First-principles data

[LDA] Fe5S4 [I4/m]: DOS within ~0.4 eV of E_F = 1.127 states/eV per atom, spin polarization near the Fermi level = -32.72 %, largest local spin magnetic moment μ_spin = 2.422 μB
[r2SCAN] Pd3Al [I4/mcm]: DOS within ~0.4 eV of E_F = 0.514 states/eV per atom
[LDA] Mn4Zn3GaGe4 [Amm2]: DOS within ~0.4 eV of E_F = 0.488 states/eV per atom, spin polarization near the Fermi level = -23.57 %, largest local spin magnetic moment μ_spin = 2.453 μB
[r2SCAN+rVV10] RuPt [Pmma]: DOS within ~0.4 eV of E_F = 1.425 states/eV per atom
[r2SCAN+SOC] ordered Mo0.75W0.25 [Pm-3n]: DOS within ~0.4 eV of E_F = 0.536 states/eV per atom
[rMS-RPBEl] CoPdZn10 [C2/m]: DOS within ~0.4 eV of E_F = 0.325 states/eV per atom
[TM] Nb10ReNi [I4/mmm]: DOS within ~0.4 eV of E_F = 0.985 states/eV per atom
[HSEsol] Ta3AgAu2 [C2/m]: DOS within ~0.4 eV of E_F = 0.562 states/eV per atom, Hill shear modulus = 81.59 GPa, E_Hill = 216.9 GPa, maximum zone-centre vibrational frequency of the computational cell = 174.2 cm-1, Voigt-Reuss-Hill Poisson ratio ν_VRH = 0.329, v_L (polycrystal) = 4.324 km/s
[HSE06] TaNb2Mo2Rh [I4mm], at 16 GPa: DOS within ~0.4 eV of E_F = 0.446 states/eV per atom
[HSE06] Ti2CoGa3 [P4/mmm]: DOS within ~0.4 eV of E_F = 0.452 states/eV per atom, spin polarization near the Fermi level = -4.17 %, largest local spin magnetic moment μ_spin = 1.398 μB
[HSE06] MoH [P63/mmc]: DOS within ~0.4 eV of E_F = 0.350 states/eV per atom, maximum zone-centre vibrational frequency of the computational cell = 1130 cm-1
[HSEsol] Ir2AuZn3 [P4/mmm]: DOS within ~0.4 eV of E_F = 0.219 states/eV per atom
[rev-vdW-DF2] ordered Hf3Ta0.5Nb0.5Al2 [C2/m]: DOS within ~0.4 eV of E_F = 0.797 states/eV per atom
[LDA] Ba3MgGe2 [Pn-3m]: DOS within ~0.4 eV of E_F = 0.671 states/eV per atom, maximum zone-centre vibrational frequency of the computational cell = 143.2 cm-1
[optB88-vdW] La2Ti4Pd3Rh [Amm2]: DOS within ~0.4 eV of E_F = 0.999 states/eV per atom
[rSCAN] ordered NbTe0.25S1.75 [P3m1]: DOS within ~0.4 eV of E_F = 0.522 states/eV per atom
[PBEsol] ordered TaPTe0.75Se0.25 [C2] (remark: doubtful: it relaxed to a cell whose proportions differ from the given one's by over 8%): DOS within ~0.4 eV of E_F = 0.446 states/eV per atom, Hill shear modulus = 74.33 GPa, E_Hill = 185.7 GPa, maximum zone-centre vibrational frequency of the computational cell = 348.9 cm-1, E_mix (ref. TaPSe and TaPTe, both Immm) = 15.57 meV atom⁻¹, Voigt-Reuss-Hill Poisson ratio ν_VRH = 0.249
[PBEsol] MgIn4GaO8 [R3m]: DOS within ~0.4 eV of E_F = 0.087 states/eV per atom, Hill shear modulus = 51.29 GPa, E_Hill = 137.3 GPa, maximum zone-centre vibrational frequency of the computational cell = 552.6 cm-1, E_mix (ref. MgGa5O8 and MgIn5O8, both F-43m) = 12.81 meV atom⁻¹, Voigt-Reuss-Hill Poisson ratio ν_VRH = 0.339
[BEEF-vdW] Fe2PdPt [I-4m2]: DOS within ~0.4 eV of E_F = 0.964 states/eV per atom, spin polarization near the Fermi level = -69.24 %, largest local spin magnetic moment μ_spin = 2.995 μB, E_mix (ref. FePt and FePd, both I41/amd) = -9.671 meV atom⁻¹
[r2SCAN] NbMoSi4C6 [Pmm2]: DOS within ~0.4 eV of E_F = 0.274 states/eV per atom
[HSEsol] TiGe [Cmcm]: DOS within ~0.4 eV of E_F = 0.360 states/eV per atom
[SOGGA11] Hf4NbMoC6 [C2/m]: DOS within ~0.4 eV of E_F = 0.262 states/eV per atom
[r2SCAN+SOC] AuSn2Bi [C2/m]: DOS within ~0.4 eV of E_F = 0.449 states/eV per atom
[PBEsol+SOC] Ni8B3C [P422]: DOS within ~0.4 eV of E_F = 0.611 states/eV per atom